DFT results

crystal & symmetry & case & method & remark & result \\
\hline
rock-salt HfN & Fm-3m & neutral H interstitial, 32-atom cell, N-rich & MACE-MPA-0 (machine-learned potential) & - & formation energy E$_f$ 0.9 eV \\
Pt$_3$RbCsS$_4$ & Fmm2 & (1 1 0) facet, film thickness 5.5 Å & GGA-PBE & - & electron affinity (EA) 3.1 eV \\
Ti$_2$N$_2$O & Cmc2$_1$ & (1 1 0) facet, film thickness 20.5 Å & GGA-PBEsol & - & electron affinity (EA) 2.6 eV \\
Ga$_3$InN$_4$ & Cm & - & r²SCAN & - & V/N 12 Å³/atom \\
InAgKCsBr$_6$ & F$\bar{4}$3m & - & SevenNet-l3i5 (machine-learned potential) & - & heat of formation -1.2 eV per atom \\
SrAg4AsSb & R3m & neutral Ag-on-As antisite, 28-atom cell, from the pure elements & r²SCAN & - & formation energy E$_f$ 1.4 eV \\
MoW & Cmmm & (0 1 0) facet, film thickness 11.3 Å & GGA-PBE & - & WF 4.6 eV \\
filled skutterudite Fe$_4$SrSb$_{12}$ & - & Ru at the Fe position, x_Ru = 12.5% & revPBE & doubtful & DOS within ~0.4 eV of E$_F$ 0.493 states/eV per atom; spin polarization near the Fermi level -70.93 % \\
HfSiC$_2$ & R3m & B at the Si position, 1 in every 7 substituted & r²SCAN & - & cell length a 3.284 Å; c lattice constant 16.50 Å; average bond length at the dopant site (4 nearest neighbors) 1.839 Å; volumetric strain based on volume per atom -1.929 % \\
AlGa$_2$In$_2$As$_5$ & R3m & (11$\bar{2}$0) facet, film thickness 6.2 Å & DFT-LDA & - & electron affinity (EA) 4.8 eV \\
Co$_3$CrSi$_4$ & R3 & neutral Co vacancy, 32 atoms per supercell & GGA-PBEsol & - & DOS within ~0.4 eV of E$_F$ 0.750 states/eV per atom; spin polarization near the Fermi level -4.95 %; maximum local spin moment 0.702 μB \\
Hf2ZrS3Se3 & Cm & - & PBE+D3(BJ) & doubtful & effective mass of electrons 0.49 m₀ \\
Si3C2Ge & C2 & - & GGA-PBEsol & - & cell length a 10.43 Å; lattice parameter b 4.723 Å; c lattice constant 6.772 Å; conventional unit-cell parameter β 107.5 ° \\
Al$_3$CuGd & I4mm & (1 0 0) facet, film thickness 8.3 Å & GGA-PBEsol & - & WF 4.2 eV \\
GaAl$_3$O$_6$ & R$\bar{3}$ & - & AM05 & doubtful: it includes the strain energy of another functional's geometry & heat of formation -2.7 eV per atom \\
Ta$_2$C & Fd$\bar{3}$m & (0 0 1) facet, film thickness 6.6 Å & optB88-vdW & - & DOS within ~0.2 eV of E$_F$ 0.691 states/eV per atom \\
FeNiF4 & Cmmm & - & PET-OMat-S (machine-learned potential) & - & lowest Γ-point phonon frequency excluding acoustic modes (imaginary reported as negative) 75.17 1/cm \\
Hg$_3$Cd$_3$S$_2$Se$_4$ & P3m1 & - & r2SCAN+D4 & - & calculated energy gap between occupied and unoccupied states 0.016 eV \\
K$_4$SeS & P4/mmm & - & GGA-PBE & - & shear modulus (VRH average) 9.00 GPa; aggregate Young's modulus Y (VRH) 22.97 GPa; enthalpy of mixing ΔH$_{mix}$ from the Fm$\bar{3}$m end members K$_2$Se and K$_2$S 3.116 meV atom⁻¹; VRH Poisson's ratio 0.276; polycrystalline P-wave velocity 3.798 km s⁻¹; v$_t$ (polycrystal) 2.114 km s⁻¹ \\
Mo$_3$NbS$_8$ & Pmm2 & neutral S vacancy (site 4 of 4), 24-atom supercell, elemental reference states & PET-MAD-S 1.6 (machine-learned potential) & doubtful: it includes the strain energy of another functional's geometry & formation energy E$_f$ 3.0 eV \\
CoAgCu & P3m1 & - & PET-OMat-S (machine-learned potential) & not the ground state & shear modulus (VRH average) 44.41 GPa; aggregate Young's modulus Y (VRH) 119.5 GPa; C$_{11}$ 213.8 GPa; C$_{12}$ 107.4 GPa; C$_{13}$ 77.91 GPa; C$_{33}$ 209.1 GPa \\
Sc$_2$CS & R3m & neutral Sc vacancy (13-fold site), 28 atoms per supercell & GGA-PBEsol & doubtful & maximum local spin moment 0.691 μB \\
hexagonal V$_5$Si$_3$ & - & Mo at the vanadium position (8-fold site), 1 in every 20 substituted & GGA-PBE & - & cell length a 7.129 Å; c lattice constant 4.858 Å; average bond length at the dopant site (8 nearest neighbors) 2.518 Å; volumetric strain based on volume per atom 0.852 % \\
TaMoSe4 & P-6m2 & neutral Se vacancy (next to 3 Mo), 24-atom cell, from the pure elements & r2SCAN+rVV10 & doubtful: it includes the strain energy of another functional's geometry & formation energy E$_f$ 3.5 eV \\
TaVC$_2$ & R$\bar{3}$m & - & r²SCAN & - & DOS within ~0.2 eV of E$_F$ 0.389 states/eV per atom; ⟨v$_F$⟩ 5.091 10⁵ m/s \\
half-Heusler NiDySb & - & (1 1 0) facet, film thickness 4.4 Å & GGA-PBEsol & - & WF 3.2 eV \\
PbIn$_8$La$_3$ & Pmmm & Cd at the In position (site 3 of 5), x_Cd = 12.5% & GGA-PBE & doubtful & DOS within ~0.4 eV of E$_F$ 0.485 states/eV per atom \\
Zr$_2$PbBaO$_6$ & Pmm2 & neutral O vacancy (2-fold site), 30-atom supercell, elemental reference states & r²SCAN & doubtful: it includes the strain energy of another functional's geometry & formation energy E$_f$ 5.5 eV \\
GeC$_2$Si$_3$N$_8$ & Pm & - & r²SCAN & - & directional harmonic mean hole mass ⟨1/m$_h$*⟩⁻¹ 1.038 m₀ \\
Li$_4$NaRb$_3$O$_4$ & Pm & - & GGA-PBEsol & - & effective mass of electrons 0.41 m₀ \\
hcp Ag & - & substitutional Ge atom, 1 in every 36 substituted & GGA-PBEsol & doubtful & substitution energy -0.1 eV \\
CuLiClBr & P3m1 & - & PET-MAD-S 1.6 (machine-learned potential) & without LO-TO splitting & ω$_{max}$(Γ) 370 1/cm \\